DFT results

Compound; Symmetry; expt.; Functional; ρ [g/cm^3]; ΔE vs. competing phases [meV/atom]; DOS at the Fermi level [per eV per atom]
Hf4CoAg; P4/mmm; -; DFT (PBEsol); 13.20; 31; 0.59
1T-silicon ditelluride; -; SiTe2 (phase not stated): density 4.39 g/cm³; vdW-DF3-opt2; 5.74; 68; 0.56